| Compound | Space group | Case | Theory | Remark | Result | experiment |
|---|---|---|---|---|---|---|
| monoclinic AgZnInTe3 | Cm | - | HSEsol | - | mean atomic volume 31 Å3/atom | - |
| orthorhombic ZrBi2 (100) surface | Pnnm | - | r2SCAN meta-GGA | - | work function φ 4.2 eV | - |
| tetragonal Th3GeO8 | I-42m | - | r2SCAN meta-GGA | - | mean atomic volume 14 Å3/atom | - |
| rhombohedral Ti2Co3Sn2 | R3m | - | r2SCAN meta-GGA | the magnetic order is undecided | magnetic moment per atom 0.0 Bohr magnetons per atom | - |
| perovskite-type LuRh3B | - | - | r2SCAN meta-GGA | the magnetic order is undecided | largest atomic magnetic moment 0.15 Bohr magnetons; magnetic polarization J 0.07 T; spin polarization ratio at the Fermi energy (absolute value) 7 %; energy gain of the FM state over the most stable alternative spin configuration 2 meV per magnetic atom | - |
| A-site-ordered perovskite YCu3V4O12 | - | - | r2SCAN meta-GGA | - | calculated band gap 0.0 eV | - |
| cubic Li3Pb | Fm-3m | - | r2SCAN meta-GGA | - | ρ_calc 5.12 g/cm^3; energy relative to the most stable decomposition products 1 meV atom⁻¹; cohesive energy (E_coh) 2.27 eV per atom; electronic density of states at the Fermi level N(EF) 0.31 per eV per atom | density = 5.06 g/cm³ (β-Li3Bi type, X-ray density, X-ray diffraction) |
| monoclinic Bi5Ru2O12 (10-1) surface | C2/m | - | r2SCAN meta-GGA | - | γ_surf 0.4 J/m² | - |
| monoclinic Mg2InSbN4 | Pc | - | r2SCAN meta-GGA | - | hydrogenic donor ionization energy ED 31.8 meV; effective Bohr radius of a hydrogenic donor 23.9 angstrom; static relative permittivity εr screening a point charge 9.5 | - |
| hexagonal V4SiC3 | P6_3/mmc | neutral carbon-site vacancy (v_C) | r2SCAN meta-GGA | - | vacancy-induced change in total magnetic moment 0.00 Bohr magnetons | - |
| rhombohedral Hf12ZrN7 | R-3 | - | r2SCAN meta-GGA | - | shear modulus G 74 GPa; E 195 GPa | - |
| orthorhombic HfTa3Ga2 (111) surface | Fmm2 | - | r2SCAN meta-GGA | - | γ_surf 2.4 J/m² | - |
| Sc3IrO6 | R-3 | interstitial Cu | the study of a defect (r2SCAN, against HSE06's band edges) | - | ΔEf of the defect at midgap under optimal growth conditions for its formation 3.14 eV; interstitial E_f at EF = Eg/2 (elemental chemical potential) 3.02 eV | - |
| InMo3Te3 | P63/m | - | r2SCAN meta-GGA | - | ρ_calc 7.10 g/cm^3; energy relative to the most stable decomposition products -4 meV atom⁻¹; cohesive energy (E_coh) 4.02 eV per atom | - |
| tetragonal RbVN2 | I-42d | - | r2SCAN+rVV10 | - | magnetic moment per atom 0.0 Bohr magnetons per atom | - |
| rhombohedral Bi15Sc16MoS48 (01-12) surface | R3 | - | r2SCAN meta-GGA | - | γ_surf 0.4 J/m² | - |